1. ZnS(110) (F-43m) with a Cr3C2(001) (Pnma) overlayer: r²SCAN+rVV10 (remark: this method failed a lab check: work of separation) work of separation 2.19 J/m²
2. P63/mmc Zn(0001) on Pm-3m NiAl(111): r²SCAN+rVV10 work of separation 2.81 J/m², shortest distance across 2.40 Å, contact potential -0.107 eV
3. CaMg2Sb2(0001) (P-3m1) with a KNO3(11-20) (R3m) overlayer: r²SCAN+rVV10 work of separation 0.513 J/m², shortest distance across 2.09 Å, interface dipole -1.04 eV
4. Ir(001) coating on ZnTiO3(10−14) (ilmenite type): r²SCAN+rVV10 (remark: this method failed a lab check: a work of adhesion's change between two substrates) work of separation 1.53 J/m², work of adhesion (at most twice the metal's surface energy) 1.53 J/m², contact angle 125 degrees